Calculated properties

CH₃N(C)CH₂CNCH* + O* → CH₃N(C)CH₂CNC* + OH* on Ni(111)
functional: optB88-vdW//rev-vdW-DF2
remark: not checked against measurements
reaction energy (each species adsorbed separately): 0.00 eV

*CH₃CHCH₂ → *CH₃CHCH + *H on TaSi₂(101̄2) (Si-terminated)
functional: RPBE//rev-vdW-DF2
remark: not checked against measurements
reaction energy (each species adsorbed separately): -0.11 eV

aqueous cleavage of the In-O bond of [In(OH)3-OSi(OH)3]⁻ (a cluster model of a silicate of In) by F⁻, +3 explicit H₂O, c(etchant) = 1 mol/L, metal first coordinates the entering group, alternative to the most favorable path found
functional: ωB97M-V/SMD//B3LYP-D4
remark: this method missed its lab check; continuum solvation is poor at so high a charge; the metal has fewer neighbors than in many solids, so may react far more easily than its film; the metal may hold too few waters; ωB97M-V's barriers on metals are below measured ones; forms with a further bridge, which can be much lower, were left out
Gibbs energy barrier at 25 °C (largest rise from the reactants or any minimum reached first): 44.5 kJ/mol

amorphous phase of In-Ga-Zn-O with 5:1:6 cation stoichiometry, O atom (bonded to 3 In and 1 Zn; 3.84 Å from the defect) at an O vacancy (charge +2; the missing O was bonded to 4 In; nearest metals In at 1.7 Å, In at 2.1 Å, In at 2.3 Å, In at 2.5 Å and Zn at 3.2 Å)
functional: HSE06 on r2SCAN geometries
remark: such values missed their lab check; a learned potential made the glass; includes a lasting rearrangement of the glass
quadrupole coupling C_Q of ¹⁷O: 2.54 MHz

one F atom replacing one O atom in a-InGaZnO₄ at a reduced density of 5.53 g/cm³, O site, d(O–In) = 2.13, 2.16, 2.22, 2.34 Å in the pristine structure
functional: HSE06
remark: a learned potential made the glass; not checked against measurements; one site in one model; the ion has left its site, so it's more like an interstitial near a neutral vacancy; includes a lasting rearrangement of the glass
transition level below conduction band (+1/-1): -0.08 eV

Al₇InN₈ in Cm, silicon-on-indium substitution, ordered structure, atoms exchanged with the bulk elements
functional: HSE06
remark: not checked against measurements
formation energy with Fermi level in mid gap: -3.68 eV
most stable charge with Fermi level in mid gap: 1 e
formation energy with Fermi level at valence band top (charge +1): -5.95 eV

amorphous In-Ga-Zn oxide (In:Ga:Zn = 2:1:3), O atom (bonded to 1 Ga and 3 Zn at 1.88 to 2.06 Å), defect-free, quenched sample 1
functional: r2SCAN with semicore states
remark: such values missed their lab check; a learned potential made the glass
quadrupole coupling C_Q of ¹⁷O: -1.50 MHz

the gas-phase dissociative ionization e⁻ + IrCp(CO)(NH3) → IrCp(NH3) + CO⁺ + 2 e⁻
functional: r2SCAN-D4//ωB97X-D3(BJ)
remark: not checked against measurements
thermochemical threshold energy at 0 K: 16.97 eV

N + Au system (two neutral atoms in free space), lowest state found, E(AB) − E(A) − E(B)
functional: scalar-relativistic LDA
remark: not checked against measurements
interaction energy (1.8 Å apart): -3.274 eV

polar orthorhombic (Pca21) Hf₀.₅Zr₀.₅O₂ with Ce on 6.25% of the cation sites, (111) layer biaxially strained by -2%, one Hf₁₅Zr₁₅Ce₂O₆₄ quasirandom cell, no configurational averaging
functional: r2SCAN+rVV10
effective coordination number of O: 3.4
mean bond length of O: 2.131 Å

gaseous SiH2FBr, name: bromofluorosilane
functional: r2SCAN-D4//ωB97X-D3(BJ)
remark: not checked against measurements
adiabatic electron affinity: 0.28 eV
anion vertical detachment energy: 2.45 eV

single Ag adatom on α-cristobalite SiO2(101) with 4.9 F per nm², unreacted with the surface
functional: rev-vdW-DF2
remark: the same calculation in r2SCAN+rVV10 missed its lab check
binding energy against the free atom (positive if bound): 0.15 eV